Calculated properties

We ran transition-state theory on optB88-vdW//r²SCAN+rVV10 (no better than guessing on published processes) on the initial uptake of dichlorobis(cyclopentadienyl)hafnium after the inhibitor acetic acid (100 Pa; a layer with a one-molecule gap in each cell wherever it stays) on clean Cu(111) surface versus an a-SiO2 surface with 4.1 OH groups per nm² (precursor at 10 Pa) (remark: r2SCAN+rVV10 missed its lab check on sticking probabilities; first steps on ideal surfaces, not a film's selectivity; one patch of a glass that a learned potential made; the reference surface relaxed to a lower form; the slab has a lower form; this approach missed its lab check on selectivity; uptake on Cu(111) may be too low; uptake on SiO2 may be too high) and found that its log10 of the uptake rate on Cu(111) over that on SiO2 (150 °C) is -6.7.